With r²SCAN+rVV10, we obtain for a (120) slab of orthorhombic niobium(V) oxynitride in Pca2₁ a surface formation energy of 2.0 J m⁻². With r²SCAN+rVV10, we obtain for a (111) slab of orthorhombic ScIrTe in Pnma a surface formation energy of 0.9 J m⁻².